[harmonic transition-state theory on rev-vdW-DF2] the reaction MoOCl4* → MoCl4* + O* on Mo(110) precovered with 10.7 H per nm², 1.12 nm² cell (remark: this method missed its lab check on clean surfaces' barriers; an adsorbed state may be short-lived; it may split as it lands; the layer rearranges into a higher form than its reference, and a lower one may exist; no saddle, as the path falls straight to the products; may be too fast, as any rise to the separated fragments isn't counted): log10 of the forward rate coefficient in s⁻¹ at 200 °C = 10.2, log10 of the forward rate coefficient in s⁻¹ at 300 °C = 10.5, log10 of the forward rate coefficient in s⁻¹ at 400 °C = 10.8
[r²SCAN-D4//ωB97X-D3(BJ)] the gas-phase dissociation CrO2F2 → CrOF2 + O (remark: not checked against measurements; the double hybrid and the other functionals disagree): bond dissociation energy (BDE) at 0 K = 4.78 eV
[ωB97X-D3(BJ)] gaseous FeH2(CO)2⁻, doublet, anion of: dicarbonyldihydridoiron: vibrational zero-point energy = 0.778 eV, minimum harmonic frequency ω_min = 78 1/cm, largest harmonic wavenumber = 2022 1/cm
[PBEsol on HSE06 geometries] monoclinic ordered Hf₀.₅Zr₀.₅O₂ [Pc], La at the Hf position, polar orthorhombic phase, Hf and Zr in alternate (001) planes, charge +2, spin 3/2, about C1 symmetry, nucleus: Hf with 7 O at 2.01 to 2.20 Å, 2.19 Å from the atom with the most spin (remark: a lower, rearranged state exists; the defect's images may have set the spin's place; the isotropic part lacks core polarization): ¹⁷⁷Hf Fermi contact hyperfine interaction = -8.23 MHz, dipolar ¹⁷⁷Hf hyperfine coupling constant T (A∥ = a_iso + 2T) = -0.16 MHz
[ωB97M-V/SMD//B3LYP-D4 with no outer waters] aqueous-phase [Au(CH₄N₂S)₂]+, linear, singlet, ligand bound by 2 S; ligand, in any protonation state: thiourea: orbital energy of the HOMO = -9.276 eV, LUMO energy (may be a diffuse state) = 0.631 eV, solvation energy from a continuum solvent model = -260.0 kJ mol⁻¹, μ (center-of-mass origin) = 10.72 D
[r²SCAN+rVV10] hydroxylated anatase TiO₂ (001) (4.7 terminal OH nm⁻²) loaded with 4.7 HCl nm⁻², A = 1.28 nm² per surface cell: E_VBM − E_vac for the upper half of the slab = -8.21 eV, vacuum-referenced CBM projected on the upper half of the slab = -5.78 eV
[HSE06] cubic carbon (C) [Fd3̄m], B on a lattice site neighboring Mg on a lattice site, lowest-energy structure taken separately for each charge: charge-state transition level (+/0) referenced to the VBM = 1.32 eV, pressure coefficient of the energy separation from the VBM up to the (+1/0) level = 1 meV/GPa, ∂(E_CBM − ε(+1/0))/∂P = 4 meV/GPa
[harmonic transition-state theory on r²SCAN+rVV10//rev-vdW-DF2] *CH₃NHC → *CH₂NHC + *H over Ni(111) (remark: the same calculation in rev-vdW-DF2 missed its lab check on barriers): log10 of the forward rate coefficient in s⁻¹ at 200 °C = -0.5, log10 of the forward rate coefficient in s⁻¹ at 300 °C = 1.6, log10 of the forward rate coefficient in s⁻¹ at 400 °C = 3.1, log10 of the reverse rate constant in s⁻¹ at 300 °C, per site at unit coverages = 7.1
[LAK with a full core hole on r²SCAN geometries] a-InGaZnO (In:Ga:Zn = 5:1:6), O atom (of a hydroxyl; neighbours In at 2.16 Å (which has 6 O), Zn at 2.16 Å (5 O), Zn at 2.18 Å (5 O); H at 0.966 Å; 0.97 Å from the defect) at interstitial H (charge +1; as a hydroxyl; nearest metals Zn at 2.6 Å, Zn at 2.6 Å, In at 2.6 Å, Zn at 2.8 Å and Zn at 2.8 Å), 1 eV line broadening, absolute energy scale set by the measured peak of ZnO (remark: such values missed their lab check; a learned potential made the glass; includes a lasting rearrangement of the glass): O K-edge onset energy (σ = 0.25 Mb) = 532.82 eV, spectral centroid E_c of the oxygen K-edge absorption in the range 528 to 548 eV = 539.32 eV, O K-edge NEXAFS peak position (1st of 2) = 535.1 eV, hν at the 2nd of 2 O K-edge absorption maxima = 538.5 eV
[HSE06//r²SCAN+rVV10] formerly bare NiO(100) after exchanging 2.9 O per nm² for Cl at 2 Cl per O, reaction O(surface) + Cl2(g) → 2 Cl(surface) + 1/2 O2(g), A = 1.38 nm² per surface cell (remark: not checked against measurements; a rebuilt layer, which a real surface needn't reach): mean differential reaction energy over the range from zero to this coverage = -0.51 eV
[HSE06 on r²SCAN geometries] amorphous InGaZnO4 of low density (4.75 g/cm³), O atom (bonded to 3 Ga at 1.85 to 1.93 Å), defect-free, quenched sample 2 (remark: such values missed their lab check; a learned potential made the glass): electric quadrupole coupling constant C_Q of the O-17 nucleus = 5.31 MHz
[RPBE] normal In-O bond near the interface of a-Al₂O₃ on a-InGaZnO₄, 3.3 Å into the amorphous InGaZnO4 from interface 2, total charge 0, reaction: In-O + NH3 → In-NH2 + H-O (remark: one path at one site in one model; not checked against measurements): activation barrier in the forward direction = 1.02 eV, E_TS − E_FS = 0.55 eV, energy difference between final and initial states, E_f − E_i = 0.47 eV
[B3LYP-D4/C-PCM] first transition state in the aqueous cleavage of the Si-N bond of Si(OH)3-NH2 (a cluster model of silicon nitride) by water (helped by H2PO4⁻), 3 further explicit waters, etchant at 1 mol/L, associative path; at this point: Si-O forms and 2 H transfers: Si–N_LG distance (LG: leaving group) = 1.940 angstrom, imaginary frequency magnitude = 589 1/cm, forming Si–O bond distance = 1.985 angstrom, angle θ between the incipient bond and the bond to the leaving group (LG) = 175 deg
[r2SCAN] hexagonal indium mononitride (InN) [P6₃mc], Sn substituting for In at the I2 intrinsic stacking fault on (0001), in the q = +1 charge state: Q_Bader(Sn), site nearest the fault plane = 1.97 e, nearest-neighbor distance of Sn on the site nearest the fault plane = 2.091 angstrom, QTAIM charge of Sn at a site remote from the fault = 2.00 e, nearest-neighbor distance of Sn far from the fault = 2.088 angstrom
[transition-state theory on ωB97M-V//PBE0-D3(BJ)] gas-phase reaction IrCp(chd) + H2 → IrH(chd) + CpH, chd: 1,3-cyclohexadiene (remark: not checked against measurements; the saddle lies below the separated products; oxidative addition wasn't searched): log10 of the pseudo-first-order rate constant in s⁻¹ at 100 Pa of co-reactant and 200 °C = -17.0, log10 of the pseudo-first-order rate constant in s⁻¹ at 100 Pa of co-reactant and 300 °C = -12.2, log10 of the pseudo-first-order rate constant in s⁻¹ at 100 Pa of co-reactant and 400 °C = -8.9
[rev-vdW-DF2//r²SCAN+rVV10] pristine Ru(0001), tetrakis(ethylmethylamido)hafnium adsorbed on a full inhibitor layer of acetylacetone (enol) (bound by Hacac → C5H7O2* + ½ H2; 2.5 per nm²), less one molecule per cell,, slab cell with a surface area of 1.57 nm² (remark: not checked against measurements): E_ads of the molecule (negative = bound) = -1.12 eV
[PBEsol] layered hexagonal (held flat) AlN with Ca on 16.7% of the cation sites and Si on 16.7% of the cation sites, stress-free, one quasi-random Al32Ca8Si8N48 cell (remark: not checked against measurements): cell length a = 3.380 angstrom, cell parameter c = 4.270 angstrom
[r²SCAN+rVV10] hydrogen-terminated silicon (111) with one Si-H bond per top-layer atom, etch step (*Si)SiH(OH)2 + HF(g) → *SiH + SiHF(OH)2(g) (HF breaking the last Si-Si back bond), 1.15 nm² slab model: Δμ_⊥ per cell (initial surface → TS, outward positive) = -0.23 e Å, Hirshfeld charge on the reacting F atom at the transition state = -0.19 e, Hirshfeld charge on the reacting H atom at the transition state = 0.02 e, dipole moment change Δμ_z per cell (z pointing out of the surface, after minus before the step, any volatile product removed) = -0.11 e Å
[r²SCAN+rVV10] Pt_6 cluster on the clean m-HfO₂(1̄11) surface (remark: this method missed its lab check; reactions weren't searched for, so a lower one may exist): energy of the configuration with broken surface bonds relative to the lowest-energy intact one = -0.45 eV
[harmonic transition-state theory on RPBE//rev-vdW-DF2] dissociation of adsorbed AlH₃I into adsorbed AlH₃ and an adsorbed I atom on Al-terminated γ-TiAl(110): log10 of the reverse rate constant in s⁻¹ at 300 °C, per site at unit coverages = 11.4
[rev-vdW-DF2] gaseous Ru(C16H36Si4)(CO)3 (C16H36Si4 has SMILES C[Si](C)(C)C1=C([Si](C)(C)C)C([Si](C)(C)C)=C1[Si](C)(C)C), from the crystal with space group P21/c, 4 formula units per primitive cell: μ = 3.44 D, mean Ru-C bond length = 2.077 angstrom
[LDA] wurtzite-structure AlN alloyed with Sc at 16.7% cation-site occupancy, Sc atoms filling entire columns along c, Al₄₀Sc₈N₄₈ supercell, cell shape and volume relaxed to zero stress: ε_11^S (static, ⊥ c) = 9.01, static relative permittivity ε_r along c at constant strain = 11.44
[ωB97X-D3(BJ)] gaseous Ir(CH3)(CO)2: μ = 1.87 D
[ωB97X-D3(BJ)] gaseous MoCpCl(CO)2⁻, doublet, anion of: dicarbonylchloro(cyclopentadienyl)molybdenum: vibrational zero-point energy = 2.771 eV
[transition-state theory on rev-vdW-DF2//r²SCAN+rVV10] amorphous Al₂O₃ with 7.2 OH per 100 Å² of surface, reaction O-H* + SiMe2Cl2 → O-SiMe2Cl* + HCl (SiMe2Cl2 = dichlorodimethylsilane), 1.11 nm² supercell, gas pressure 10 Pa (remark: this method missed its lab check on sticking probabilities; one patch of a glass that a learned potential made; the adsorbed product is no minimum; the slab has a lower form): log10 of the site-normalised net rate (s⁻¹) at 150 °C, parallel reactions not considered = 4.4, log10 of the site-normalised net rate (s⁻¹) at 250 °C, parallel reactions not considered = 4.3, log10 of the site-normalised net rate (s⁻¹) at 350 °C, parallel reactions not considered = 4.2, log10 of the site-normalised net rate (s⁻¹) at 450 °C, parallel reactions not considered = 3.9
[scalar-relativistic PBE0] pair of neutral Sr and In atoms in vacuum, lowest-lying state found, central collision (b = 0), energy in the centre-of-mass frame (remark: not checked against measurements): distance of closest approach r_0 at E = 1000 eV = 0.688 angstrom, distance of closest approach r_0 at E = 3000 eV = 0.4833 angstrom
[RPBE on r²SCAN geometries] cubic tantalum(IV) carbide (TaC) [Fm3̄m], Si diffusing by the vacancy mechanism, substitutional on the Ta site, paired with V_Ta (remark: not checked against measurements; a saddle isn't fully relaxed; activation energies built on it missed their lab check): migration barrier in all three dimensions = 4.20 eV, peak energy of the highest impurity–vacancy exchange step, measured from the most strongly bound impurity–vacancy pair = 1.34 eV
[r²SCAN+rVV10] amorphous SiO₂ with 4.1 Si-CH₃ groups/nm², F atom (bonded to Si of the surface) of reacted NF3 (split into CH3F2N (with CH3 from the slab, with no bond to the surface) and F (on Si)), surface coverage 0.69 nm⁻² (remark: one small patch, and a learned potential made the glass; other products may be lower): d(F–Si_surf) = 1.59 angstrom, z − z(top heavy atom of the adsorbate-free surface) = -0.5 angstrom
[r2SCAN] HfO₂ in the tetragonal P42/nmc structure with Y replacing 6.25% of the cations, charge-balanced by vacancies on 1.56% of the O sites, epitaxial constraint: polar phase (111), biaxial strain -1%, orientation of lowest energy for this phase, 1 SQS, Hf₃₀Y₂O₆₃ (remark: the same calculation in r2SCAN+rVV10 missed its lab check; the tetragonal cell is distorted, and is tetragonal only on average): tr(ε^S)/3 (static, relative) = 30.8, static permittivity normal to the film at fixed strain, with its fourfold axis at about 55° to the film's normal = 29.7, smallest principal component of the clamped static dielectric tensor = 20.5, intermediate principal low-frequency dielectric constant at constant strain, ionic plus electronic = 32.2, largest principal static ε_r at constant strain = 39.6
[ωB97M-V//ωB97X-D3(BJ)] F⁻ + GaO⁺ ion-pair channel of gas-phase GaOF under electron impact (remark: not checked against measurements; unsure, as CCSD(T) disagrees): thermodynamic threshold (T = 0 K) = 11.04 eV
[HSE06] (Y, Nb) co-doped monoclinic Hf₀.₅Zr₀.₅O₂ (P21/c) with 12.5% Y and 12.5% Nb on the cation sites, 0 GPa, Hf₁₂Zr₁₂Y₄Nb₄O₆₄ quasirandom supercell, single configuration (remark: not checked against measurements): orientationally averaged ε_∞ = 4.46
[r²SCAN+rVV10] GaN(0001) with NH₂ and NH₃ coadsorbed in a 3:1 ratio and occupying all top-layer Ga sites, band of the Ga-N stretch of NH2 bonded to Ga (mixed with the torsion of NH2 bonded to Ga; motion of the slab's own bonds; 10 modes per cell), A_cell = 1.0 nm² (remark: not checked against measurements; the slab has an unscreened polarization field): I_IR per cell (E ⊥ surface) = 100 km/mol